Computed values

Within r2SCAN+rVV10, Im$\bar{3}$m Li (100) on a Fm$\bar{3}$m Pd (111) substrate, coincidence cell 4 is found to have an interfacial work of separation of 2.99 J m⁻², a smallest cross-interface atomic separation of 2.40 Å and a contact potential difference of -2.25 eV.

P212121 BaGeO3(001) on Pmc21 InGaN2(110) [wurtzite (10-10)] was studied in r2SCAN+rVV10, where its interfacial work of separation equals 1.47 J m⁻², its smallest cross-interface atomic separation equals 1.98 Å and its interface dipole equals -1.79 eV.

P$\bar{6}$2m SrAs (10$\bar{1}$0) on an I$\bar{4}$2d CuGaS$_{2}$ (103) substrate was studied in r2SCAN+rVV10, where its interfacial work of separation equals 1.42 J m⁻², its smallest cross-interface atomic separation equals 2.31 Å and its interface dipole equals -3.07 eV.

Cmc2$_{1}$ WP$_{2}$ (010) on a P6/mmm TaB$_{2}$ (0001) substrate, coincidence cell 3 was studied in r2SCAN+rVV10, where its interfacial work of separation equals 3.53 J m⁻², its smallest cross-interface atomic separation equals 2.36 Å and its contact potential difference equals 0.0519 eV.